{"formula": "a-SiO2 (4.1 OH/nm²)", "case": "Mo(CO)6 adsorbed on a full inhibitor layer of methanesulfonic acid (bound by MeSO3H + OH* → CH3SO3* + H2O; 3.4 per nm²), less one molecule per cell,, 1.45 nm² supercell, gas pressure 10 Pa", "xc": "transition-state theory on rev-vdW-DF2//r2SCAN+rVV10", "remark": "not checked against measurements; one patch of a glass that a learned potential made; the slab has a lower form; with estimated vibrations", "log10 of the equilibrium fractional coverage by the intact molecule, ignoring reactions (250 °C)": -5.7}
{"formula": "bare W(110) surface", "case": "HfCl4 adsorbed on a full inhibitor layer of pyridine (bound by pyridine → C5H4N* + ½ H2; 4.7 per nm²), less one molecule per cell,, 1.48 nm² supercell, gas pressure 10 Pa", "xc": "transition-state theory on rev-vdW-DF2//r2SCAN+rVV10", "remark": "not checked against measurements; the inhibitors move aside, over an unknown barrier; with estimated vibrations", "log10 of the equilibrium fractional coverage by the intact molecule, ignoring reactions (250 °C)": 0.0}
{"formula": "bare Co(0001) surface", "case": "bis(ethylcyclopentadienyl)ruthenium adsorbed, 0.84 nm² supercell, gas pressure 10 Pa", "xc": "transition-state theory on r2SCAN+rVV10", "remark": "a lower, reacted state exists; crowded by its periodic images", "log10 of the equilibrium fractional coverage by the intact molecule, ignoring reactions (250 °C)": -1.2}
{"formula": "bare Ru(0001)", "case": "MoO2Cl2 adsorbed on a full inhibitor layer of (dimethylamino)trimethylsilane (bound by SiMe3(NMe2) → SiC5H14N* + ½ H2; 1.9 per nm²), less one molecule per cell,, 1.57 nm² cell, gas at 10 Pa", "xc": "transition-state theory on optB88-vdW//r2SCAN+rVV10", "remark": "not checked against measurements; with estimated vibrations", "log10 of the equilibrium fractional coverage by the intact molecule, ignoring reactions (400 °C)": 0.0}
{"formula": "Cu2O(100) with 5.6 bridging OH per nm² (a model of copper's native oxide)", "case": "bis(acetylacetonato)dicarbonylruthenium adsorbed, 1.43 nm² cell, gas at 10 Pa", "xc": "transition-state theory on optB88-vdW//r2SCAN+rVV10", "remark": "not checked against measurements", "log10 of the equilibrium fractional coverage by the intact molecule, ignoring reactions (250 °C)": -5.0}
{"formula": "bare TiN(100)", "case": "MoO2Br2 adsorbed on a full inhibitor layer of acetylacetone (enol) (bound by Hacac → C5H7O2* + ½ H2; 3.4 per nm²), 1.78 nm² cell, gas at 10 Pa", "xc": "transition-state theory on optB88-vdW//r2SCAN+rVV10", "remark": "not checked against measurements; its electronic state is in doubt; the adsorbed precursor is ionized, so this holds only at about one per cell; with estimated vibrations", "log10 of the equilibrium fractional coverage by the intact molecule, ignoring reactions (400 °C)": -5.6}
{"formula": "β-Si3N4(0001) with 6.0 OH and 6.0 NH per nm²", "case": "H2O adsorbed on a full inhibitor layer of (dimethylamino)trimethylsilane (bound by SiMe3(NMe2) + H* → SiC3H9* + C2H7N; 2.0 per nm²), 1.50 nm² cell, gas at 10 Pa", "xc": "transition-state theory on ωB97M-V//r2SCAN+rVV10", "remark": "r2SCAN+rVV10 missed its lab check on layers' densities and losses; the slab has a lower form", "log10 of the equilibrium fractional coverage by the intact molecule, ignoring reactions (250 °C)": -8.3}
{"formula": "m-ZrO2(-111) hydroxylated with 4.5 bridging OH nm⁻²", "case": "(cyclopentadienyl)trimethoxohafnium adsorbed, 1.33 nm² supercell, gas pressure 10 Pa", "xc": "transition-state theory on rev-vdW-DF2//r2SCAN+rVV10", "remark": "not checked against measurements; includes a rearrangement of the surface", "log10 of the equilibrium fractional coverage by the intact molecule, ignoring reactions (250 °C)": 0.0}
{"formula": "bare Cu(111)", "case": "(cyclopentadienyl)tris(dimethylamido)hafnium adsorbed on a full inhibitor layer of methanethiol (bound by MeSH → CH3S* + ½ H2; 6.1 per nm²), 1.48 nm² cell, gas at 10 Pa", "xc": "transition-state theory on rev-vdW-DF2//r2SCAN+rVV10", "remark": "not checked against measurements; with estimated vibrations", "log10 of the equilibrium fractional coverage by the intact molecule, ignoring reactions (250 °C)": -10.0}
{"formula": "bare Mo(110) surface", "case": "HfCl4 adsorbed on a full inhibitor layer of butylphosphonic acid (bound by BuPO3H2 → PC4H10O3* + ½ H2; 5.9 per nm²), less one molecule per cell,, 1.54 nm² supercell, gas pressure 10 Pa", "xc": "transition-state theory on optB88-vdW//r2SCAN+rVV10", "remark": "not checked against measurements; the reference layer relaxed to a lower form; with estimated vibrations", "log10 of the equilibrium fractional coverage by the intact molecule, ignoring reactions (250 °C)": -8.4}
{"formula": "wurtzite CoO(0001) with 5.7 bridging OH per nm² (a model of native cobalt oxide)", "case": "tetrakis(dimethylamido)hafnium adsorbed on a full inhibitor layer of butanethiol (bound by BuSH + OH* → C4H9S* + H2O; 5.7 per nm²), 1.40 nm² supercell, gas pressure 10 Pa", "xc": "transition-state theory on optB88-vdW//r2SCAN+rVV10", "remark": "not checked against measurements; this method nearly closes the oxide's gap; with estimated vibrations", "log10 of the equilibrium fractional coverage by the intact molecule, ignoring reactions (250 °C)": -8.6}
{"formula": "a-Al2O3 (7.2 OH/nm²)", "case": "MoO2Br2 adsorbed on a full inhibitor layer of bis(dimethylamino)dimethylsilane (bound by SiMe2(NMe2)2 + H* → SiC4H12N* + C2H7N; 1.8 per nm²), 1.11 nm² supercell, gas pressure 10 Pa", "xc": "transition-state theory on optB88-vdW//r2SCAN+rVV10", "remark": "not checked against measurements; one patch of a glass that a learned potential made; the slab has a lower form; with estimated vibrations", "log10 of the equilibrium fractional coverage by the intact molecule, ignoring reactions (400 °C)": -4.6}
{"formula": "amorphous WO3 slab with a surface OH density of 4.1 per nm², modeling the native oxide on tungsten", "case": "MoO2Cl2 adsorbed on a full inhibitor layer of butanethiol (bound by BuSH + OH* → C4H9S* + H2O; 4.1 per nm²), less one molecule per cell,, 1.46 nm² supercell, gas pressure 10 Pa", "xc": "transition-state theory on optB88-vdW//r2SCAN+rVV10", "remark": "not checked against measurements; one patch of a glass that a learned potential made; with estimated vibrations", "log10 of the equilibrium fractional coverage by the intact molecule, ignoring reactions (400 °C)": -6.6}
{"formula": "2×1-reconstructed Si(100) with both atoms of each dimer terminated by one Cl apiece", "case": "butanethiol adsorbed, 1.18 nm² supercell, gas pressure 10 Pa", "xc": "transition-state theory on HSE06-D3(BJ)//r2SCAN+rVV10", "remark": "not checked against measurements", "log10 of the equilibrium fractional coverage by the intact molecule, ignoring reactions (250 °C)": -9.4}
{"formula": "a-Ta2O5 (4.7 OH/nm²)", "case": "MoO2Cl2 adsorbed on a full inhibitor layer of butylphosphonic acid (bound by BuPO3H2 + OH* → PC4H10O3* + H2O; 4.7 per nm²), 1.27 nm² supercell, gas pressure 10 Pa", "xc": "transition-state theory on HSE06-D3(BJ)//r2SCAN+rVV10", "remark": "not checked against measurements; one patch of a glass that a learned potential made; the slab has a lower form; with estimated vibrations", "log10 of the equilibrium fractional coverage by the intact molecule, ignoring reactions (400 °C)": -9.0}
{"formula": "a-HfO2 (6.7 OH/nm²)", "case": "bis(cyclopentadienyl)dimethylhafnium adsorbed on a full inhibitor layer of acetylacetone (enol) (bound by Hacac + OH* → C5H7O2* + H2O; 3.3 per nm²), 1.19 nm² supercell, gas pressure 10 Pa", "xc": "transition-state theory on r2SCAN+rVV10", "remark": "not checked against measurements; one patch of a glass that a learned potential made; with estimated vibrations", "log10 of the equilibrium fractional coverage by the intact molecule, ignoring reactions (250 °C)": -8.6}
{"formula": "bare Pt(111) surface", "case": "tetrakis(dimethylamido)hafnium adsorbed, 1.07 nm² supercell, gas pressure 10 Pa", "xc": "transition-state theory on optB88-vdW//r2SCAN+rVV10", "remark": "not checked against measurements; its electronic state is in doubt", "log10 of the equilibrium fractional coverage by the intact molecule, ignoring reactions (250 °C)": 0.0}
{"formula": "amorphous MoO3 surface bearing 4.1 OH groups per square nanometer, a model of the native oxide on Mo metal", "case": "tetrakis(dimethylamido)hafnium adsorbed on a full inhibitor layer of ethanol (bound by EtOH + OH* → C2H5O* + H2O; 3.4 per nm²), 1.46 nm² supercell, gas pressure 10 Pa", "xc": "transition-state theory on HSE06-D3(BJ)//r2SCAN+rVV10", "remark": "not checked against measurements; one patch of a glass that a learned potential made; with estimated vibrations", "log10 of the equilibrium fractional coverage by the intact molecule, ignoring reactions (250 °C)": -1.1}